Calculated properties

| Crystal | Space group | Case | Method | Result |
|---|---|---|---|---|
| VFe₄Pt | F4̄3m, cubic | - | DFT-r2SCAN | average QTAIM charge of V 1.10 e; average QTAIM charge of Fe 0.02 e; average QTAIM charge of Pt -1.18 e |
| CaScPd₂As₂ | P6₃/mmc, hexagonal | - | DFT-r2SCAN | mean Bader basin volume V_Bader of Ca 14.0 Å3; mean Bader basin volume V_Bader of Sc 10.6 Å3; mean Bader basin volume V_Bader of Pd 21.5 Å3; mean Bader basin volume V_Bader of As 23.6 Å3 |
| KGaSb | Pmmn, orthorhombic | - | r2SCAN+rVV10 | wavelength of the dip in R(λ) 390 nm; R at the reflectance dip 36 % |
| Ti₄IrAl | C2/m, monoclinic | 193Ir Mössbauer resonance | DFT-r2SCAN | isomeric shift of iridium referred to Ir metal 1.64 mm/s |